We ran LDA on r²SCAN+rVV10 geometries on a free-standing (101) film of 5 cation layers cut from tetragonal (P42/nmc) HfO2 (indexed on a 3.6 × 3.6 × 5.2 Å cell, with 4 × (O replaced by NH) on each face per 45 Å² cell) (remark: not checked against measurements; the bare film is only metastable; it may have no barrier to the lower form; only metastable) and found that its ΔE per O → NH substitution vs. the bare slab (NH3 in, H2O out, negative if favorable) is 1.042 eV.